First-principles data

r2SCAN gives ZnGaAsS (Pmm2) a formation energy per atom of -0.69 eV/atom.
HSE06+D3 gives Mo₁₇SiS₃₆ (P6̄m2) (remark: the magnetic order is undecided) a net magnetic moment μ of 0.00 Bohr magnetons per atom.
r2SCAN gives FeCo₂Pd₃ (Cmmm) a maximum magnetic moment on an individual atom of 3.36 μB, a saturation magnetization of 1.20 T, an absolute DOS spin polarization at E_F of 58 % and a ferromagnetic stabilization energy relative to the lowest competing magnetic order of 74 meV per magnetic atom.
HSE06, as a correction to r²SCAN+rVV10 predicts that a (010)-oriented CsCaGaTe₃ surface (Cmcm) (remark: about 1.6 eV more on a face of like energy) has an ionization potential from the HSE06 hybrid functional of 2.95 eV and a HSE06 electron affinity of the most stable surface of 1.54 eV.
r2SCAN predicts that a (011̄2)-oriented LiCuAl surface (P3̄m1) has a WF of 3.41 eV.
r2SCAN gives KNi₂B₂ (Cmcm) a formation energy per atom of -0.21 eV/atom.
band alignment (HSE06, as a correction to r²SCAN+rVV10) predicts that a (010)-oriented wurtzite-stannite Li₂CdGeS₄ surface (against: water) has a CBM energy above the H⁺/H₂ level at pH 7 (HSE06) of 0.86 eV, a HSE06 driving force for water oxidation at pH 7 of 1.42 eV and a lesser of the H₂ and O₂ evolution margins in neutral water at the lowest-energy facet with the HSE06 hybrid functional of 0.86 eV.
RPBE predicts that a (211)-oriented Nb₂In₄Ga surface (P4/mbm) (slab: large) has a RPBE ΔE_ads(*H) of -0.14 eV.
r²SCAN+rVV10 predicts that Sc₄AsS₄ (I4/m) has a formation energy per atom of -2.03 eV/atom.
RPA, on RPBE's structures predicts that a (101)-oriented RhTl surface (P4/mmm) (sites: 1) has a RPA adsorption energy of OH of 0.52 eV.
r2SCAN gives LiCuZnTe₂ (R3m) an atomic volume of 23.3 Å³ per atom.
r2SCAN predicts that MgRhIr₂O₈ (Immm) has a B_0 of 220 GPa.